DFT results

With r2SCAN+rVV10, we obtain for layered hexagonal (held flat) AlN with La on 8.33% of the cation sites, with the dopants filling adjacent basal planes in turn (stress-free, Al44La4N48 cell) an average Bader charge of Al of 2.51 e, an average Bader charge of La of 1.75 e and an average Bader charge of N of -2.44 e.
With r2SCAN+rVV10, we obtain for wurtzite-structure AlN containing 2.08 at.% lithium and 4.17 at.% titanium relative to total cations (fully relaxed Al45Ti2LiN48 supercell, one special quasi-random structure) an average Bader charge of Al of 2.50 e, an average Bader charge of Ti of 2.05 e, an average Bader charge of Li of 0.87 e and an average Bader charge of N of -2.45 e.
With r2SCAN+rVV10, we obtain for wurtzite-type AlN containing Hf at 6.25% of cation sites and charge-balancing cation vacancies at 2.08% of cation sites ((0001) layer biaxially strained by -1%, one Al44Hf3N48 quasirandom cell, no configurational averaging) an average Bader charge of Al of 2.50 e, an average Bader charge of Hf of 2.34 e and an average Bader charge of N of -2.44 e.
With r2SCAN+rVV10, we obtain for polar orthorhombic (Pca21) Hf0.5Zr0.5O2 with Al on 3.12% of the cation sites, Y on 3.12% of the cation sites and compensating vacancies on 1.56% of the O sites (stress-free, one quasi-random Hf15Zr15AlYO63 cell) an average Bader charge of Al of 2.58 e, an average Bader charge of Hf of 2.73 e, an average Bader charge of Zr of 2.69 e, an average Bader charge of Y of 2.25 e and an average Bader charge of O of -1.37 e.
With r2SCAN+rVV10, we obtain for zinc blende AlN with Ga on 16.7% of the cation sites (stress-free, one quasi-random Al40Ga8N48 cell) an average Bader charge of Al of 2.49 e, an average Bader charge of Ga of 1.63 e and an average Bader charge of N of -2.35 e.
Calculations on wurtzite AlN with Zn on 8.33% of the cation sites and Hf on 8.33% of the cation sites ((0001) film at -1% biaxial strain, one quasi-random Al40Zn4Hf4N48 cell) with r2SCAN+rVV10 yield an average Bader charge of Al of 2.50 e, an average Bader charge of Zn of 1.09 e, an average Bader charge of Hf of 2.32 e and an average Bader charge of N of -2.37 e.
Calculations on zb-Al0.67Sc0.33N:La with La on 4.17% of cation sites (fully relaxed Al30Sc16La2N48 supercell, one special quasi-random structure) with r2SCAN+rVV10 yield an average Bader charge of Al of 2.48 e, an average Bader charge of Sc of 1.86 e, an average Bader charge of La of 1.78 e and an average Bader charge of N of -2.24 e.
With r2SCAN+rVV10, we obtain for Zn/Zr co-doped rocksalt AlN with 16.7% Zn and 16.7% Zr on the cation sites (fully relaxed Al32Zn8Zr8N48 supercell, one special quasi-random structure) an average Bader charge of Al of 2.53 e, an average Bader charge of Zr of 2.36 e, an average Bader charge of Zn of 1.17 e and an average Bader charge of N of -2.27 e.
With r2SCAN+rVV10, we obtain for layered hexagonal phase of AlN with a lutetium cation fraction of 33.3%, constrained to stay flat (lattice-matched in plane to wurtzite (0001), biaxially strained by -3%, one SQS supercell (Al32Lu16N48)) an average Bader charge of Al of 2.49 e, an average Bader charge of Lu of 1.91 e and an average Bader charge of N of -2.30 e.
Calculations on polar orthorhombic (Pca21) Hf0.5Zr0.5O2 with Al on 6.25% of the cation sites and compensating vacancies on 1.56% of the O sites (clamped to the polar phase's (111) plane at -2% biaxial strain, in its own lowest orientation, one quasi-random Hf15Zr15Al2O63 cell) with r2SCAN+rVV10 (remark: the best-oriented polar phase is strongly distorted) yield an average Bader charge of Al of 2.59 e, an average Bader charge of Hf of 2.73 e, an average Bader charge of Zr of 2.69 e and an average Bader charge of O of -1.37 e.
Calculations on zinc blende AlN with compensating cation and N vacancies on 4.17% and 4.17% of their respective sites (variable-cell relaxation to zero stress, Al46N46 supercell) with r2SCAN+rVV10 yield an average Bader charge of Al of 2.48 e and an average Bader charge of N of -2.48 e.
With r2SCAN+rVV10, we obtain for layered hexagonal (held flat) AlN with Hf on 12.5% of the cation sites and compensating vacancies on 4.17% of the cation sites (stress-free, one quasi-random Al40Hf6N48 cell) an average Bader charge of Al of 2.52 e, an average Bader charge of Hf of 2.36 e and an average Bader charge of N of -2.40 e.
Calculations on non-polar orthorhombic (Pbcn) HfO2 with Al on 6.25% of the cation sites and compensating vacancies on 1.56% of the O sites (clamped to the polar phase's (111) plane at +3% biaxial strain, in its own lowest orientation, one quasi-random Hf30Al2O63 cell) with r2SCAN+rVV10 yield an average Bader charge of Al of 2.59 e, an average Bader charge of Hf of 2.73 e and an average Bader charge of O of -1.39 e.
With r2SCAN+rVV10, we obtain for layered hexagonal (held flat) Al0.67Sc0.33N with La on 16.7% of the cation sites (clamped to the wurtzite phase's (0001) plane at +3% biaxial strain, one quasi-random Al24Sc16La8N48 cell) an average Bader charge of Al of 2.48 e, an average Bader charge of Sc of 1.87 e, an average Bader charge of La of 1.78 e and an average Bader charge of N of -2.16 e.
Calculations on antipolar orthorhombic (Pbca) Hf0.5Zr0.5O2 with Al on 12.5% of the cation sites, Ti on 6.25% of the cation sites and compensating vacancies on 3.12% of the O sites (stress-free, one quasi-random Hf13Zr13Al4Ti2O62 cell) with r2SCAN+rVV10 yield an average Bader charge of Al of 2.59 e, an average Bader charge of Hf of 2.72 e, an average Bader charge of Zr of 2.68 e, an average Bader charge of Ti of 2.33 e and an average Bader charge of O of -1.38 e.
Calculations on layered hexagonal phase of AlN with a gallium cation fraction of 50%, constrained to stay flat (fully relaxed Al24Ga24N48 supercell, one special quasi-random structure) with r2SCAN+rVV10 yield an average Bader charge of Al of 2.52 e, an average Bader charge of Ga of 1.72 e and an average Bader charge of N of -2.12 e.
With r2SCAN+rVV10, we obtain for layered hexagonal phase of Al0.67Sc0.33N with a gadolinium cation fraction of 2.08%, constrained to stay flat (fully relaxed Al31Sc16GdN48 supercell, one special quasi-random structure) an average Bader charge of Al of 2.51 e, an average Bader charge of Sc of 1.88 e, an average Bader charge of Gd of 1.82 e and an average Bader charge of N of -2.28 e.
With r2SCAN+rVV10, we obtain for NaCl-type AlN with Sc substituting 20.8% of the cations (fully relaxed Al38Sc10N48 supercell, one special quasi-random structure) an average Bader charge of Al of 2.53 e, an average Bader charge of Sc of 1.89 e and an average Bader charge of N of -2.40 e.
With r2SCAN+rVV10, we obtain for (Mg, Ta) co-doped layered hexagonal AlN with 16.7% Mg and 8.33% Ta on the cation sites, layers held flat (lattice-matched in plane to wurtzite (0001), biaxially strained by -1%, one SQS supercell (Al36Mg8Ta4N48)) an average Bader charge of Al of 2.52 e, an average Bader charge of Mg of 1.70 e, an average Bader charge of Ta of 2.52 e and an average Bader charge of N of -2.38 e.
Calculations on germanium-doped zinc blende AlN, 6.25% of cation sites, with vacancy compensation on 2.08% of cation sites (fully relaxed Al44Ge3N48 supercell, one special quasi-random structure) with r2SCAN+rVV10 yield an average Bader charge of Al of 2.49 e, an average Bader charge of Ge of 2.04 e and an average Bader charge of N of -2.41 e.
With r2SCAN+rVV10, we obtain for Mg/Hf co-doped rocksalt AlN with 25% Mg and 25% Hf on the cation sites (fully relaxed Al24Mg12Hf12N48 supercell, one special quasi-random structure) an average Bader charge of Al of 2.52 e, an average Bader charge of Hf of 2.39 e, an average Bader charge of Mg of 1.71 e and an average Bader charge of N of -2.29 e.
Calculations on wurtzite AlN with Sc on 8.33% of the cation sites ((0001) film at 0% biaxial strain, one quasi-random Al44Sc4N48 cell) with r2SCAN+rVV10 yield an average Bader charge of Al of 2.50 e, an average Bader charge of Sc of 1.89 e and an average Bader charge of N of -2.45 e.
Calculations on layered hexagonal (held flat) AlN with Si on 12.5% of the cation sites and compensating vacancies on 4.17% of the cation sites (stress-free, one quasi-random Al40Si6N48 cell) with r2SCAN+rVV10 yield an average Bader charge of Al of 2.53 e, an average Bader charge of Si of 3.16 e and an average Bader charge of N of -2.50 e.
Calculations on layered hexagonal phase of AlN with a scandium cation fraction of 33.3%, constrained to stay flat (lattice-matched in plane to wurtzite (0001), biaxially strained by +1%, one SQS supercell (Al32Sc16N48)) with r2SCAN+rVV10 yield an average Bader charge of Al of 2.52 e, an average Bader charge of Sc of 1.86 e and an average Bader charge of N of -2.30 e.